DFT results

Calculations on an Al_V center in B2 VRu (sublattice concentration 1/16) with HSEsol (remark: doubtful) yield a mean density of states in a window of roughly ±0.4 eV centred on E_F of 0.896 states/eV per atom.

With LDA, we obtain for a neutral V_La center (next to 2 Po and 4 Te) in cubic La4PoTe3 in Pm-3m, No. 221 (32 atoms per supercell) a mean density of states in a window of roughly ±0.4 eV centred on E_F of 0.548 states/eV per atom.

Calculations on Ca3ScNBi2 in Immm with GAM yield a mean density of states in a window of roughly ±0.4 eV centred on E_F of 0.154 states/eV per atom.

With r2SCAN, we obtain for a neutral Sn vacancy in Hf5AgSn3 in P63/mcm (36-atom cell) a mean density of states in a window of roughly ±0.4 eV centred on E_F of 0.624 states/eV per atom.

Calculations on a Hf_V center in C15 Laves phase TaV2 (sublattice concentration 1/16) with SG4 yield a mean density of states in a window of roughly ±0.4 eV centred on E_F of 1.241 states/eV per atom.

Calculations on a neutral Si-on-Ni antisite in SmNi2Si2 in I4/mmm (25-atom cell) with PBEsol yield a mean density of states in a window of roughly ±0.4 eV centred on E_F of 1.950 states/eV per atom, a degree of spin polarisation around E_F of 68.23 %, a total spin magnetic moment of the cell of 28.25 Bohr magnetons and a highest spin moment of any atom of 5.410 Bohr magnetons.

Calculations on a neutral V_Ru center in hexagonal Sc3Ru2IrAl3 in P-62m, No. 189 (27 atoms per supercell) with PBEsol yield a mean density of states in a window of roughly ±0.4 eV centred on E_F of 0.656 states/eV per atom.

Calculations on a neutral Pd_i center in monoclinic Ti4PdS8 in C2/m, No. 12 (26 atoms per supercell) with r2SCAN yield a mean density of states in a window of roughly ±0.4 eV centred on E_F of 0.360 states/eV per atom.

With PBEsol, we obtain for a neutral Mg vacancy in Mg2CoAl3 in P63/mmc (36-atom cell) a mean density of states in a window of roughly ±0.4 eV centred on E_F of 0.536 states/eV per atom.

Calculations on a Li_Ag center in 2H-Ag (dopant: Li, 4.17%) with LDA (remark: doubtful) yield a mean density of states in a window of roughly ±0.4 eV centred on E_F of 0.245 states/eV per atom.

With PBEsol+SOC, we obtain for tetragonal CrPd5P in P4/mmm, No. 123 a mean density of states in a window of roughly ±0.4 eV centred on E_F of 0.718 states/eV per atom, a highest spin moment of any atom of 3.200 Bohr magnetons and a maximum absolute local orbital moment of 0.021 Bohr magnetons.

With PBEsol, we obtain for monoclinic Ti8AlGa5 in C2/m, No. 12 a mean density of states in a window of roughly ±0.4 eV centred on E_F of 0.558 states/eV per atom, a shear modulus (VRH average) of 102.2 GPa, an isotropic Young's modulus in the Voigt–Reuss–Hill (VRH) scheme of 242.8 GPa, a highest zone-center phonon frequency of the computed cell of 407.5 cm⁻¹, a mixing enthalpy with respect to P6/mmm Ti4Al3 and P6/mmm Ti4Ga3 of -5.395 meV atom⁻¹ and a Poisson's ratio (Hill) of 0.188.